Crystal; Space group; Case; Method; Remark; Result
bare Ru(0001); -; "surface Ru atom (bonded to 9 Ru, and to Ga of the adsorbate; level with the adsorbate-free surface's top heavy atom; one of 3 alike) beside reacted GaCl3 (split into ClGa (on Ru) and 2 × Cl (on Ru)), coverage 0.99 per nm²"; r2SCAN on r2SCAN+rVV10 geometries; other products may be lower; "Bader atomic charge q(Ru) in the electronic ground state -0.15 e; Ru Bader charge (core-hole state, incl. hole charge) -0.42 e; spread of initial-state Ru 3d5/2 binding-energy shifts over like sites (maximum minus minimum) 0.07 eV"
the gas-phase reaction HfI4 + SiH(NH2)3 → HfHI3 + SiI(NH2)3; -; "second reactant: a molecular model of a hydride on nitride; surface modeled: silicon nitride"; ωB97M-V//ωB97X-D3(BJ); another of the model's groups binds in the highest saddle, which may lie too low; "Eckart κ(T) for the highest transition state at T = 100 °C 1; Eckart κ(T) for the highest transition state at T = 200 °C 1; Eckart κ(T) for the highest transition state at T = 300 °C 1; Eckart κ(T) for the highest transition state at T = 400 °C 1"
decomposition of surface-bound CH2C(CH2)O to surface-bound CH2C(CH)O and hydrogen adatom on Ir(111); -; -; harmonic transition-state theory on RPBE//rev-vdW-DF2; -; "200 °C forward rate constant, log10(k/s⁻¹) 5.6; 300 °C forward rate constant, log10(k/s⁻¹) 7.0; 400 °C forward rate constant, log10(k/s⁻¹) 8.1; log10(k_rev/s⁻¹) at 300 °C, per site at unit coverages 8.0"
C; Fd-3m, No. 227; Pt_i; G₀W₀@r2SCAN + r2SCAN relaxation energies; "a lower state may be missing; spin-orbit coupling matters here, and is left out; less sure for a partly filled d or f shell; an unsure finite-size correction; the host's gap may be too narrow; not converged with the cell's size; not checked against measurements"; double donor level (+2/+1) above E_v 0.77 eV